Computed values

## wurtzite GaN [P63mc], interstitial Ir, net spin 0 μB at charge +3 and 1 μB at charge +2, in a metastable form at charge +2
DD-r²SCAN results
remark: one charge is never the lowest (negative U); such values missed their lab check
relaxation energy (charge +3, from the geometry of charge +2): 1.13 eV
Huang Rhys factor (charge +3, from the geometry of charge +2): 32
effective phonon energy (charge +3, along the +3/+2 configuration coordinate): 32 meV
relaxation energy (charge +2, from the geometry of charge +3): 1.03 eV
Huang Rhys factor (charge +2, from the geometry of charge +3): 32
effective phonon energy (charge +2, along the +3/+2 configuration coordinate): 29 meV

## monoclinic hafnia [P21/c, No. 14], silver interstitial (Ag_i), spin state with total moment 1 μB for defect charge 0 and 0 μB for defect charge -1
r²SCAN results
remark: one charge is never the lowest (negative U); such values missed their lab check
relaxation energy (charge 0, from the geometry of charge -1): 1.34 eV
Huang Rhys factor (charge 0, from the geometry of charge -1): 54
effective phonon energy (charge 0, along the 0/-1 configuration coordinate): 21 meV
relaxation energy (charge -1, from the geometry of charge 0): 0.95 eV
Huang Rhys factor (charge -1, from the geometry of charge 0): 38
effective phonon energy (charge -1, along the 0/-1 configuration coordinate): 19 meV

## beta-silicon nitride [P63/m, No. 176], silicon-site tantalum (Ta_Si), spin state with total moment 0 μB for defect charge +1 and 1 μB for defect charge 0
DD-r²SCAN results
remark: such values missed their lab check
relaxation energy (charge +1, from the geometry of charge 0): 0.79 eV
Huang Rhys factor (charge +1, from the geometry of charge 0): 16
effective phonon energy (charge +1, along the +1/0 configuration coordinate): 40 meV
relaxation energy (charge 0, from the geometry of charge +1): 0.76 eV
Huang Rhys factor (charge 0, from the geometry of charge +1): 16
effective phonon energy (charge 0, along the +1/0 configuration coordinate): 39 meV

## diamond cubic silicon [Fd-3m, No. 227], carbon-copper pair (C_Si–Cu_i), spin state with total moment 0 μB for defect charge +1 and 1 μB for defect charge 0
HISS results
remark: one charge is never the lowest (negative U); the pair isn't bound at some charges; such values missed their lab check
relaxation energy (charge +1, from the geometry of charge 0): 0.03 eV
Huang Rhys factor (charge +1, from the geometry of charge 0): 0.86
effective phonon energy (charge +1, along the +1/0 configuration coordinate): 35 meV
relaxation energy (charge 0, from the geometry of charge +1): 0.03 eV
Huang Rhys factor (charge 0, from the geometry of charge +1): 0.78
effective phonon energy (charge 0, along the +1/0 configuration coordinate): 32 meV

## 4H-SiC [P63mc], interstitial B, net spin 0 μB at charge +3 and 1 μB at charge +2, in a metastable form at charge +2
r²SCAN results
remark: from an extrapolated curve; such values missed their lab check
relaxation energy (charge +2, from the geometry of charge +3): 1.38 eV

## IGZO [P2/m, No. 10], tin-vacancy pair (Sn_Ga–v_O), cation-ordered structure, O site coordinated by 1 Ga + 3 In, average distance 2.15 Å, total magnetic moment 0 μB for q = +3 and 1 μB for q = +2, metastable configuration for q = +2
r²SCAN results
remark: one charge is never the lowest (negative U); the pair isn't bound at some charges; such values missed their lab check
relaxation energy (charge +3, from the geometry of charge +2): 1.32 eV

## low quartz (silica), silicon-site palladium (Pd_Si), total magnetic moment 1 μB for q = -1 and 0 μB for q = -2, metastable configuration at q = -2
HISS results
remark: a lower electronic state was found; a lower state was found; such values missed their lab check
relaxation energy (charge -1, from the geometry of charge -2): 1.27 eV
relaxation energy (charge -2, from the geometry of charge -1): 1.38 eV

## α-Al2O3 [R-3c], Br on O's site, net spin 1 μB at charge +2 and 0 μB at charge +1, in a metastable form at charge +1
HISS results
remark: one charge is never the lowest (negative U); such values missed their lab check
relaxation energy (charge +2, from the geometry of charge +1): 1.36 eV
Huang Rhys factor (charge +2, from the geometry of charge +1): 24
effective phonon energy (charge +2, along the +2/+1 configuration coordinate): 48 meV
relaxation energy (charge +1, from the geometry of charge +2): 1.56 eV
Huang Rhys factor (charge +1, from the geometry of charge +2): 26
effective phonon energy (charge +1, along the +2/+1 configuration coordinate): 53 meV